Simulation summary

crystal & case & theory & remark & result \\
\hline
clean anatase TiO2(101) surface & ordered monolayer of the thiol C10H5F17S (R-SH → RS* + H*, R = 1H,1H,2H,2H-perfluorodecyl, H* on a surface anion), coverage 2.58 molecules nm⁻², 1 per surface cell & rev-vdW-DF2 & protons moved, so the layer isn't quite the equation's product & number of tail bonds in the gauche conformation 0 per cell; ⟨N_bonds⟩ (molecule–surface) 1 per molecule; S(molecule)–Ti(surface) bond length 2.69 Å \\
bare TiN(100) & ordered monolayer of the phosphonic acid C8H19O3P (R-PO(OH)2 → RPO3H* + ½ H2, R = octyl), 3.2 molecules per nm², 2 per cell & rev-vdW-DF2 & - & number of tail bonds in the gauche conformation 0 per cell; ⟨N_bonds⟩ (molecule–surface) 2 per molecule; mean bond length between adsorbate O and surface Ti 2.09 Å \\